Simulation summary

tetragonal Pd2YSi2 in I4/mmm, No. 139, hydrogen at an interstitial site by r2SCAN -> binding energy for single-H insertion -0.56 eV, relaxation volume Ω_rel of an interstitial hydrogen atom 3.0 Å³, H-induced change in net cell magnetic moment (one atom added) 0.00 μB
beta-SrCN2 in R-3m, interstitial H by r2SCAN -> binding energy for single-H insertion -1.84 eV, relaxation volume Ω_rel of an interstitial hydrogen atom -0.5 Å³, H-induced change in net cell magnetic moment (one atom added) 1 μB
cubic AlBe4Ni in F-43m, No. 216, hydrogen at an interstitial site by BEEF-vdW -> binding energy for single-H insertion -1.53 eV, relaxation volume Ω_rel of an interstitial hydrogen atom 4.2 Å³, H-induced change in net cell magnetic moment (one atom added) 0.00 μB
hexagonal Ir3ZrB4 in P63/m, No. 176, hydrogen at an interstitial site by r2SCAN -> binding energy for single-H insertion -1.59 eV, relaxation volume Ω_rel of an interstitial hydrogen atom 4.5 Å³, H-induced change in net cell magnetic moment (one atom added) 0.00 μB
orthorhombic CdPdCa in Pnma, No. 62, hydrogen at an interstitial site by r2SCAN -> binding energy for single-H insertion 0.17 eV, relaxation volume Ω_rel of an interstitial hydrogen atom 3.4 Å³, H-induced change in net cell magnetic moment (one atom added) 0.00 μB
CsCl-type nickel monoaluminide, hydrogen at an interstitial site by r2SCAN -> binding energy for single-H insertion -0.80 eV, relaxation volume Ω_rel of an interstitial hydrogen atom 3.3 Å³, H-induced change in net cell magnetic moment (one atom added) 0.00 μB
cubic AgNi4La in F-43m, No. 216, hydrogen at an interstitial site by r2SCAN -> binding energy for single-H insertion 0.43 eV, relaxation volume Ω_rel of an interstitial hydrogen atom 4.1 Å³, H-induced change in net cell magnetic moment (one atom added) -0.63 μB
tetragonal Pt2Ca5As in I4/mcm, No. 140, hydrogen at an interstitial site by r2SCAN -> binding energy for single-H insertion 0.93 eV, relaxation volume Ω_rel of an interstitial hydrogen atom -2.8 Å³, H-induced change in net cell magnetic moment (one atom added) 0.00 μB
tetragonal WTa4C5 in I4/m, No. 87, hydrogen at an interstitial site by r2SCAN -> binding energy for single-H insertion -1.62 eV, relaxation volume Ω_rel of an interstitial hydrogen atom 5.9 Å³, H-induced change in net cell magnetic moment (one atom added) 0.00 μB
orthorhombic Cu4Y2Ca in Immm, No. 71, hydrogen at an interstitial site by r2SCAN -> binding energy for single-H insertion 0.87 eV, relaxation volume Ω_rel of an interstitial hydrogen atom -0.9 Å³, H-induced change in net cell magnetic moment (one atom added) 0.00 μB
tetragonal BeIr5Sc2B2 in P4/mbm, No. 127, hydrogen at an interstitial site by r2SCAN -> binding energy for single-H insertion -0.37 eV, relaxation volume Ω_rel of an interstitial hydrogen atom 3.6 Å³, H-induced change in net cell magnetic moment (one atom added) 0.00 μB
tetragonal Co4ErB4 in P42/nmc, No. 137, hydrogen at an interstitial site by r2SCAN (remark: 4f moments left out) -> binding energy for single-H insertion -0.68 eV, relaxation volume Ω_rel of an interstitial hydrogen atom 2.8 Å³, H-induced change in net cell magnetic moment (one atom added) 0.00 μB